Crystal & System & Functional & Remark & Result \\
\hline
(01-12)-oriented InF3 surface & reaction In* + 3 F* + 2 Hhfac(g) → In vacancy + InF(hfac)2(g) + 2 HF(g) at a top In atom (originally bonded to 6 F), 1.17 nm² cell & rev-vdW-DF2//r2SCAN+rVV10 & r2SCAN+rVV10 missed its lab check on which materials etch & ΔE_rxn per atom removed (overall reaction) 3.25 eV \\
gaseous B(allyl)Me2 & name: (allyl)dimethylborane & ωB97M-V//ωB97X-D3(BJ) & not checked against measurements & IE_v 9.19 eV; adiabatic ionisation potential (AIP) 8.60 eV \\